We ran r²SCAN+rVV10 on HgCd4Ga2Se8 [P2] and found that its total magnetic moment per atom is 0.00 μ_B/atom.